1. InHf2N (space group P63/mmc): rev-vdW-DF2 V/N 16.6 Å^3/atom
2. Sc2Cu2GeSn (space group P3m1): r²SCAN (remark: doubtful) phonon resistivity ρph perpendicular to c at room temperature 19.41 μΩ-cm, phonon-limited electrical resistivity ρc at room temperature 58.81 μΩ-cm, electron-phonon coupling constant λ 0.071, electron mean free path at room temperature 27.50 nm